Relaxed structures from a DFT study of an ordered monolayer of the amine C6H7N (R-NH2 → RNH2*, R = phenyl) on bare rutile TiO2(110)

They can include metastable forms, forms that only their symmetry keeps from distorting, and reference structures, such as a clean host or a free molecule. Many lattices were held, and may come from another functional. Learned potentials proposed many of the starting structures, and made any amorphous part.

A slab (12 C, 18 H, 2 N, 26 O and 12 Ti atoms), relaxed in rev-vdW-DF2 with the first 18 atoms held:
70
Lattice="4.7614 3.4867 0 -3.8299 5.23 0 0 0 36" pbc="T T F"
H -3.136 5.734 1
H -0.756 7.477 1
H -0.01 4.998 1.433
H 2.371 6.741 1.433
O -1.346 6.812 1.391
O 1.035 8.555 1.391
O -1.915 2.615 2.001
O 0.466 4.358 2.001
Ti 0 0 3.27
Ti 2.381 1.743 3.27
O 0.441 1.895 3.27
Ti -0.725 3.487 3.27
O 2.821 3.639 3.27
O -1.89 5.078 3.27
Ti 1.656 5.23 3.27
O 0.491 6.821 3.27
O -1.915 2.615 4.538
O 0.466 4.358 4.538
O -3.801 5.205 5.314
O -1.418 6.95 5.324
O 0.052 2.435 6.545
O 2.436 4.181 6.549
Ti -2.623 6.07 6.508
Ti -0.216 7.832 6.508
O -1.459 4.506 6.599
O 0.917 6.246 6.602
Ti -1.887 2.589 6.694
Ti 0.494 4.331 6.676
O 2.377 1.757 7.863
O -3.814 5.23 7.888
O -1.856 2.555 8.573
O 0.52 4.29 8.565
Ti -1.418 6.939 9.659
Ti 0.941 8.695 9.793
O -1.84 5.089 9.94
O 0.49 6.787 9.897
Ti -0.663 3.471 10.007
O 2.872 3.571 10.031
Ti 1.705 5.203 10.027
O 0.509 1.838 10.05
O 0.499 4.345 11.138
O -1.913 2.65 11.155
H -2.92 4.121 11.942
N -3.576 4.92 12.033
H -0.298 6.142 12.228
H -3.036 5.74 12.336
C -0.521 6.9 12.986
C 0.175 8.116 13.013
H -1.22 3.178 13.153
H 0.238 3.914 13.686
N -0.636 3.462 13.936
H -1.906 5.637 14.05
C -1.407 6.604 14.026
H -0.41 1.237 14.086
C 3.796 3.784 14.06
H 1.617 6.383 14.669
C 2.228 2.256 15.087
C 2.922 3.465 15.099
C -1.173 3.631 15.197
C 2.249 6.777 15.472
H 1.553 1.989 15.904
H 2.821 4.16 15.935
H 0.635 4.454 16.047
C -0.395 4.157 16.247
C 1.717 6.961 16.748
H 0.669 6.712 16.924
C -0.932 4.323 17.521
C -2.261 3.984 17.787
H -0.3 4.731 18.314
H -2.684 4.126 18.783

A slab (12 C, 18 H, 2 N, 26 O and 12 Ti atoms), relaxed in rev-vdW-DF2 with the first 18 atoms held:
70
Lattice="4.7614 3.4867 0 -3.8299 5.23 0 0 0 36" pbc="T T F"
H -3.136 5.734 1
H -0.756 7.477 1
H -0.01 4.998 1.433
H 2.371 6.741 1.433
O -1.346 6.812 1.391
O 1.035 8.555 1.391
O -1.915 2.615 2.001
O 0.466 4.358 2.001
Ti 0 0 3.27
Ti 2.381 1.743 3.27
O 0.441 1.895 3.27
Ti -0.725 3.487 3.27
O 2.821 3.639 3.27
O -1.89 5.078 3.27
Ti 1.656 5.23 3.27
O 0.491 6.821 3.27
O -1.915 2.615 4.538
O 0.466 4.358 4.538
O -3.809 5.219 5.328
O -1.427 6.962 5.327
O 0.052 2.442 6.55
Ti -2.615 6.092 6.522
Ti -0.237 7.834 6.522
O 2.427 4.182 6.551
O -1.472 4.512 6.567
O 0.914 6.26 6.568
Ti -1.896 2.6 6.656
Ti 0.481 4.348 6.657
O -3.821 5.233 7.906
O -1.432 6.963 7.909
O -1.886 2.586 8.528
O 0.478 4.349 8.529
Ti 0.938 8.704 9.744
Ti -1.434 6.949 9.758
O 0.486 1.862 10.002
Ti -0.702 3.484 9.969
O 2.852 3.59 10.002
O -1.902 5.084 9.987
Ti 1.686 5.215 9.967
O 0.501 6.84 9.981
O -1.909 2.618 11.078
O 0.49 4.339 11.079
H -0.796 1.556 12.03
H -0.165 5.76 12.017
N -0.676 6.43 12.607
N -0.305 0.902 12.654
H 0.659 1.222 12.793
H -0.095 7.263 12.751
H 1.841 3.911 12.898
H -1.932 4.086 12.865
C -1.658 4.545 13.818
C -0.991 5.781 13.838
C 2.356 4.044 13.853
C 3.736 4.307 13.878
H 0.575 3.721 15.01
C -1.981 3.904 15.013
C 1.643 3.939 15.045
H 2.253 6.437 14.981
C -0.389 0.995 15.113
H 0.673 1.239 15.144
C -0.639 6.342 15.073
H -0.084 7.279 15.102
C -1.642 4.474 16.244
C 2.283 4.097 16.278
C 3.651 4.371 16.302
C -0.967 5.694 16.265
H -1.904 3.962 17.173
H 1.712 4.009 17.205
H -0.678 6.156 17.213
H -0.588 1.026 17.253

A slab (12 C, 18 H, 2 N, 26 O and 12 Ti atoms), relaxed in rev-vdW-DF2 with the first 18 atoms held:
70
Lattice="-6.2106 3.4867 0 -4.7614 -3.4867 0 0 0 36" pbc="T T F"
H -10.278 0.504 1
H -7.898 2.247 1
H -7.152 -0.232 1.433
H -4.771 1.511 1.433
O -8.488 1.582 1.391
O -6.107 3.325 1.391
O -6.676 -0.872 2.001
O -4.296 0.872 2.001
Ti -2.381 -1.743 3.27
O -4.321 -1.591 3.27
O -9.032 -0.152 3.27
Ti -5.486 0 3.27
Ti 0 0 3.27
O -1.94 0.152 3.27
O -6.651 1.591 3.27
Ti -3.105 1.743 3.27
O -6.676 -0.872 4.538
O -4.296 0.872 4.538
O -8.557 1.714 5.312
O -6.175 3.458 5.321
O -4.706 -1.057 6.545
O -2.322 0.689 6.544
Ti -9.729 0.854 6.509
Ti -7.376 2.576 6.504
O -8.602 -0.73 6.603
O -6.219 1.015 6.602
Ti -6.643 -0.904 6.687
Ti -4.261 0.839 6.684
O -4.756 -3.478 7.852
O -8.582 1.745 7.895
O -6.623 -0.935 8.568
O -4.231 0.8 8.562
Ti -6.165 3.426 9.639
Ti -2.399 -1.724 9.806
O -9.033 -0.178 9.929
O -6.605 1.594 9.922
O -4.287 -1.678 10.046
Ti -5.457 -0.032 10.022
O -1.856 0.102 10.043
Ti -3.075 1.712 10.015
O -6.676 -0.86 11.149
O -4.27 0.846 11.13
H -7.361 1.203 12.007
N -8.357 1.455 12.05
H -8.822 0.551 12.261
H -7.764 -1.198 13.064
C -2.37 -1.173 13.174
H -6.572 3.104 13.175
H -4.431 -1.771 13.395
H -4.486 1.631 13.406
N -8.647 -1.044 13.562
C -1.326 -0.408 13.695
C -3.6 -1.215 13.838
H -6.5 0.099 14.646
C -8.5 -0.665 14.902
C -1.48 0.229 14.927
C -3.731 -0.605 15.085
H -5.408 -2.699 15.352
C -7.32 -0.059 15.355
H -5.699 2.147 15.475
H -4.67 -0.69 15.635
C -2.663 0.094 15.648
C -4.777 2.614 15.82
H -2.765 0.561 16.63
C -7.173 0.283 16.698
H -6.23 0.711 17.045
C -9.4 -0.5 17.154
C -8.209 0.069 17.61
H -5.469 2.821 17.846
H -8.088 0.343 18.66

A slab (12 C, 18 H, 2 N, 26 O and 12 Ti atoms), relaxed in rev-vdW-DF2 with the first 18 atoms held:
70
Lattice="4.7614 3.4867 0 -3.8299 5.23 0 0 0 36" pbc="T T F"
H -3.136 5.734 1
H -0.756 7.477 1
H -0.01 4.998 1.433
H 2.371 6.741 1.433
O -1.346 6.812 1.391
O 1.035 8.555 1.391
O -1.915 2.615 2.001
O 0.466 4.358 2.001
Ti 0 0 3.27
Ti 2.381 1.743 3.27
O 0.441 1.895 3.27
Ti -0.725 3.487 3.27
O 2.821 3.639 3.27
O -1.89 5.078 3.27
Ti 1.656 5.23 3.27
O 0.491 6.821 3.27
O -1.915 2.615 4.538
O 0.466 4.358 4.538
O -3.818 5.232 5.327
O -1.439 6.973 5.318
Ti -2.612 6.107 6.508
Ti -0.256 7.833 6.509
O 0.043 2.449 6.586
O 2.426 4.194 6.583
O -1.472 4.521 6.569
O 0.907 6.262 6.565
Ti -1.908 2.609 6.681
Ti 0.472 4.356 6.696
O -3.808 5.208 7.868
O -1.432 6.968 7.895
O -1.923 2.634 8.564
O 0.465 4.383 8.57
Ti -3.824 5.231 9.663
Ti -1.445 6.967 9.787
O 0.441 1.858 9.939
Ti -0.725 3.49 10.012
O 2.874 3.636 9.969
O -1.909 5.107 10.016
Ti 1.668 5.24 10.033
O 0.484 6.864 10.044
O -1.898 2.62 11.135
O 0.513 4.306 11.149
N 2.217 1.957 12.087
H 1.763 2.885 12.092
H -0.644 7.285 12.414
H -0.379 2.109 12.717
C -2.339 6.25 12.882
C 0.128 1.235 13.135
H -0.658 4.921 13.13
C -1.708 5.103 13.379
C 4.176 3.805 13.912
H 3.121 3.994 14.132
C -2.436 4.19 14.143
C 0.973 7.896 14.425
H -1.942 3.298 14.536
H 0.317 2.732 15.114
H 0.413 7.204 15.059
H 0.574 4.381 15.483
N 0.653 3.415 15.789
H -2.369 6.162 16.272
C 1.785 3.061 16.516
C 2.099 1.702 16.715
H 2.379 5.1 16.957
C 2.608 4.039 17.105
C -0.629 6.57 17.489
H -0.411 5.509 17.641
C 3.709 3.665 17.873
C 0.188 7.545 18.071
H -0.423 0.953 18.316
H 1.048 7.258 18.678

A slab (12 C, 20 H, 2 N, 39 O and 18 Ti atoms), relaxed in rev-vdW-DF2 with the first 27 atoms held:
91
Lattice="-8.5913 1.7433 0 1.4492 -6.9734 0 0 0 36" pbc="T T F"
H -6.449 -4.726 1
H -4.068 -2.983 1
H -1.687 -1.239 1
H -3.322 -5.462 1.433
H -0.941 -3.719 1.433
O -4.658 -3.648 1.391
O -2.277 -1.905 1.391
H -7.152 -0.232 1.433
O -8.488 1.582 1.391
O -0.466 -4.358 2.001
O -6.676 -0.872 2.001
O -4.296 0.872 2.001
O -5.202 -5.382 3.27
Ti -1.656 -5.23 3.27
O -2.821 -3.639 3.27
Ti -4.761 -3.487 3.27
Ti 0.725 -3.487 3.27
O -6.701 -3.335 3.27
O -0.441 -1.895 3.27
Ti -2.381 -1.743 3.27
O -4.321 -1.591 3.27
Ti -5.486 0 3.27
Ti 0 0 3.27
O -1.94 0.152 3.27
O -0.466 -4.358 4.538
O -6.676 -0.872 4.538
O -4.296 0.872 4.538
O -4.733 -3.506 5.306
O -2.337 -1.747 5.326
O -8.582 1.709 5.324
Ti -5.947 -4.392 6.476
O -7.093 -2.793 6.548
Ti -3.527 -2.619 6.466
O -0.879 -6.278 6.567
O -2.397 -4.208 6.588
O -0.018 -2.468 6.604
O -4.711 -1.048 6.55
Ti -1.158 -0.885 6.587
O -6.225 1.022 6.59
Ti -0.445 -4.379 6.691
Ti -6.652 -0.895 6.683
Ti -4.274 0.853 6.685
O -4.752 -3.477 7.829
O -7.119 -5.223 7.894
O -2.38 -1.75 7.909
O -0.43 -4.401 8.574
O -6.649 -0.92 8.562
O -4.246 0.825 8.563
Ti -4.724 -3.505 9.611
Ti -7.082 -5.223 9.792
Ti -2.337 -1.748 9.776
O -5.151 -5.365 9.891
Ti -1.63 -5.253 10.027
O -2.838 -3.66 9.957
O -6.632 -3.369 10.009
O -0.439 -1.899 9.963
Ti -7.841 -1.762 10.018
O -4.307 -1.66 9.988
Ti -5.449 -0.03 10.004
O -1.881 0.1 10.042
O -6.688 -0.834 11.141
O -4.265 0.827 11.139
O -0.455 -4.361 11.15
N -8.274 1.577 12.046
H -2.653 -3.091 12.14
H -3.681 -1.778 12.121
H -7.956 0.596 12.082
N -2.697 -2.066 12.171
H -0.654 -0.126 12.38
H -7.343 -2.896 12.804
C -6.004 -4.585 12.892
H -5.926 0.878 13.116
C -6.427 -3.297 13.244
C -2.079 -1.564 13.346
H -3.183 0.291 13.29
C -4.813 -5.101 13.419
H -0.815 -3.297 13.59
C -2.428 -0.293 13.827
C -1.09 -2.317 13.995
C -5.688 -2.555 14.166
C -4.086 -4.353 14.346
H -6.025 -1.551 14.439
C -4.529 -3.086 14.74
H -3.168 -4.768 14.772
C -1.788 0.211 14.962
C -0.46 -1.798 15.126
H -0.605 -5.768 15.331
H -3.959 -2.507 15.469
H 0.314 -2.386 15.627
C -0.807 -0.536 15.617
H -0.301 -0.13 16.495

A slab (12 C, 20 H, 2 N, 39 O and 18 Ti atoms), relaxed in rev-vdW-DF2 with the first 27 atoms held:
91
Lattice="7.142 5.2301 0 -3.8299 5.23 0 0 0 36" pbc="T T F"
H -3.136 5.734 1
H -0.756 7.477 1
H 1.625 9.221 1
H -0.01 4.998 1.433
H 2.371 6.741 1.433
O -1.346 6.812 1.391
H 4.751 8.485 1.433
O 1.035 8.555 1.391
O 3.415 10.299 1.391
O -1.915 2.615 2.001
O 0.466 4.358 2.001
O 2.846 6.102 2.001
Ti 0 0 3.27
Ti 2.381 1.743 3.27
O 0.441 1.895 3.27
Ti -0.725 3.487 3.27
Ti 4.761 3.487 3.27
O 2.821 3.639 3.27
O -1.89 5.078 3.27
Ti 1.656 5.23 3.27
O 5.202 5.382 3.27
O 0.491 6.821 3.27
Ti 4.037 6.973 3.27
O 2.871 8.565 3.27
O -1.915 2.615 4.538
O 0.466 4.358 4.538
O 2.846 6.102 4.538
O -3.797 5.206 5.307
O -1.4 6.963 5.327
O 0.944 8.681 5.324
O 0.058 2.436 6.539
O 4.812 5.919 6.54
Ti -2.588 6.094 6.468
Ti 2.132 9.55 6.474
O 2.434 4.176 6.559
O -1.461 4.505 6.596
O 0.919 6.245 6.605
Ti -0.221 7.825 6.592
O 3.3 7.991 6.595
Ti -1.886 2.589 6.669
Ti 0.496 4.331 6.691
Ti 2.875 6.073 6.689
O 0.003 0.018 7.829
O -1.445 6.969 7.913
O 0.952 8.722 7.897
O -1.858 2.545 8.55
O 0.523 4.298 8.572
O 2.888 6.032 8.57
Ti -3.789 5.208 9.61
Ti -1.391 6.934 9.786
Ti 0.988 8.717 9.797
O -1.9 5.041 9.91
O 2.927 8.574 9.878
O 0.477 1.816 10.028
Ti -0.684 3.433 10.007
Ti 1.694 5.192 10.031
O 5.272 5.332 10.01
O 0.51 6.805 9.953
Ti 4.078 6.955 9.997
O 2.879 3.57 10.078
O -1.901 2.603 11.121
O 0.456 4.359 11.147
O 2.856 6.118 11.148
N 1.281 8.51 12.048
H 1.181 1.308 12.147
H -1.334 5.505 12.147
H 1.628 7.538 12.069
N -1.623 6.491 12.175
H 4.141 3.291 12.388
H 4.556 5.776 12.754
C 2.083 9.34 12.896
H 1.507 3.674 13.014
C 5.473 5.399 13.213
H 3.619 7.849 13.182
C -1.133 7.136 13.345
C 3.268 8.846 13.457
C 2.24 3.192 13.669
H 0.184 5.512 13.879
C 6.192 6.171 14.126
C -0.168 6.513 14.147
H -1.3 1.947 14.37
C -3.168 4.394 14.376
C 0.204 0.436 14.73
C 2.756 3.843 14.791
H -2.251 4.003 14.825
H 2.416 4.855 15.026
C 0.338 7.176 15.266
H 0.759 1.038 15.452
C 3.717 3.227 15.595
H 1.093 6.69 15.888
H 4.128 3.749 16.461

A slab (12 C, 20 H, 2 N, 39 O and 18 Ti atoms), relaxed in rev-vdW-DF2 with the first 27 atoms held:
91
Lattice="-8.5913 1.7433 0 1.4492 -6.9734 0 0 0 36" pbc="T T F"
H -6.449 -4.726 1
H -4.068 -2.983 1
H -1.687 -1.239 1
H -3.322 -5.462 1.433
H -0.941 -3.719 1.433
O -4.658 -3.648 1.391
O -2.277 -1.905 1.391
H -7.152 -0.232 1.433
O -8.488 1.582 1.391
O -0.466 -4.358 2.001
O -6.676 -0.872 2.001
O -4.296 0.872 2.001
O -5.202 -5.382 3.27
Ti -1.656 -5.23 3.27
O -2.821 -3.639 3.27
Ti -4.761 -3.487 3.27
Ti 0.725 -3.487 3.27
O -6.701 -3.335 3.27
O -0.441 -1.895 3.27
Ti -2.381 -1.743 3.27
O -4.321 -1.591 3.27
Ti -5.486 0 3.27
Ti 0 0 3.27
O -1.94 0.152 3.27
O -0.466 -4.358 4.538
O -6.676 -0.872 4.538
O -4.296 0.872 4.538
O -4.729 -3.481 5.317
O -2.365 -1.748 5.331
O -0.002 -0.017 5.319
Ti -5.936 -4.363 6.433
Ti -3.532 -2.595 6.547
O -0.886 -6.271 6.582
O -2.403 -4.2 6.579
O -7.093 -2.785 6.565
O -0.021 -2.456 6.577
O -4.717 -1.042 6.585
Ti -1.198 -0.897 6.551
O -6.234 1.03 6.561
Ti -2.839 -6.098 6.691
Ti -0.451 -4.368 6.682
Ti -6.665 -0.876 6.692
O -7.108 -5.234 7.875
O -4.758 -3.511 7.871
O -2.366 -1.751 7.908
O -2.851 -6.087 8.568
O -0.447 -4.355 8.559
O -6.677 -0.864 8.567
Ti -4.758 -3.49 9.667
Ti -8.577 1.734 9.674
Ti -2.381 -1.767 9.854
O -4.322 -1.637 9.942
O -5.207 -5.351 10.036
Ti -1.627 -5.24 10.008
O -2.849 -3.623 10.018
O -6.662 -3.376 10.025
O -0.44 -1.854 10.027
Ti -7.848 -1.744 10.021
Ti -5.473 0.011 10.037
O -1.88 0.146 9.96
O -0.461 -4.342 11.119
O -6.653 -0.884 11.146
O -4.235 0.82 11.141
N -2.546 -1.472 12.082
H -2.972 -0.531 12.093
H -1.568 -1.358 12.397
H -7.369 1.441 12.447
H -7.351 -3.5 12.588
H -1.925 -3.993 12.717
C -3.252 -2.32 13.011
H -7.143 -0.878 13.052
C -8.192 1.494 13.166
C 1.064 -6.076 13.271
C -2.784 -3.611 13.272
H -4.719 -0.808 13.498
C -4.356 -1.819 13.708
C 0.193 -1.341 14.043
N -7.597 -0.717 13.956
C 0.054 -5.986 14.234
H -0.587 -5.104 14.288
C -3.407 -4.387 14.25
H -3.046 -5.401 14.442
H 0.648 -3.306 14.401
C -4.957 -2.595 14.699
C -4.485 -3.878 14.977
C -0.811 -1.232 15.027
C -1.59 -0.081 15.116
H -5.801 -2.183 15.256
H -4.971 -4.488 15.743
H -0.987 -2.069 15.709
H -2.376 -0.029 15.874

A slab (6 C, 11 H, 1 N, 26 O and 12 Ti atoms), relaxed in rev-vdW-DF2 with the first 18 atoms held:
56
Lattice="-6.2106 3.4867 0 -4.7614 -3.4867 0 0 0 36" pbc="T T F"
H -10.278 0.504 1
H -7.898 2.247 1
H -7.152 -0.232 1.433
H -4.771 1.511 1.433
O -8.488 1.582 1.391
O -6.107 3.325 1.391
O -6.676 -0.872 2.001
O -4.296 0.872 2.001
Ti -2.381 -1.743 3.27
O -4.321 -1.591 3.27
O -9.032 -0.152 3.27
Ti -5.486 0 3.27
Ti 0 0 3.27
O -1.94 0.152 3.27
O -6.651 1.591 3.27
Ti -3.105 1.743 3.27
O -6.676 -0.872 4.538
O -4.296 0.872 4.538
O -10.962 0.002 5.317
O -8.583 1.747 5.325
Ti -9.779 0.863 6.509
Ti -7.374 2.624 6.509
O -4.72 -1.035 6.585
O -8.615 -0.708 6.563
O -2.337 0.709 6.586
O -6.235 1.036 6.564
Ti -6.668 -0.876 6.687
Ti -4.293 0.875 6.69
O -10.954 -0.009 7.897
O -8.573 1.727 7.865
O -6.685 -0.841 8.568
O -4.302 0.898 8.563
Ti -2.384 -1.728 9.66
Ti -6.209 3.469 9.793
O -1.94 0.122 9.939
Ti -7.868 -1.726 10.021
O -4.274 -1.593 9.966
O -9.034 -0.098 10.046
Ti -5.478 0.001 10.021
O -6.683 1.617 10.018
O -6.623 -0.927 11.147
O -4.294 0.888 11.131
N -4.928 -3.272 12.093
H -5.339 -2.326 12.103
H -10.166 0.268 12.421
H -2.695 0.573 12.885
C -7.148 2.796 12.889
H -5.577 1.321 13.003
C -2.26 -0.37 13.223
C -6.595 1.579 13.305
C -3.019 -1.265 13.98
C -7.365 0.69 14.054
H -4.046 -1.001 14.247
H -6.933 -0.265 14.363
C -8.683 1.005 14.4
H -9.278 0.309 14.996

A slab (6 C, 11 H, 1 N, 26 O and 12 Ti atoms), relaxed in rev-vdW-DF2 with the first 18 atoms held:
56
Lattice="4.7614 3.4867 0 -3.8299 5.23 0 0 0 36" pbc="T T F"
H -3.136 5.734 1
H -0.756 7.477 1
H -0.01 4.998 1.433
H 2.371 6.741 1.433
O -1.346 6.812 1.391
O 1.035 8.555 1.391
O -1.915 2.615 2.001
O 0.466 4.358 2.001
Ti 0 0 3.27
Ti 2.381 1.743 3.27
O 0.441 1.895 3.27
Ti -0.725 3.487 3.27
O 2.821 3.639 3.27
O -1.89 5.078 3.27
Ti 1.656 5.23 3.27
O 0.491 6.821 3.27
O -1.915 2.615 4.538
O 0.466 4.358 4.538
O -3.818 5.231 5.325
O -1.438 6.972 5.316
Ti -2.616 6.111 6.508
Ti -0.259 7.838 6.508
O 0.043 2.447 6.585
O 2.427 4.193 6.582
O -1.471 4.52 6.567
O 0.908 6.261 6.564
Ti -1.913 2.612 6.681
Ti 0.467 4.357 6.695
O -3.806 5.205 7.866
O -1.432 6.967 7.893
O -1.924 2.635 8.564
O 0.464 4.381 8.569
Ti -3.822 5.23 9.662
Ti -1.444 6.966 9.788
O 0.44 1.856 9.934
Ti -0.72 3.492 10.013
O 2.877 3.635 9.964
O -1.907 5.106 10.016
Ti 1.673 5.242 10.03
O 0.484 6.862 10.044
O -1.895 2.618 11.134
O 0.518 4.303 11.146
N 2.204 1.979 12.079
H 1.705 2.884 12.069
H -0.662 7.36 12.398
H -0.396 2.004 12.742
C -2.299 6.249 12.896
C 0.161 1.16 13.156
H -0.537 5.033 13.173
C -1.595 5.156 13.417
C 4.273 3.704 13.959
H 3.211 3.841 14.186
C -2.259 4.215 14.203
C 1.14 7.843 14.483
H -1.704 3.362 14.6
H 0.626 7.111 15.111
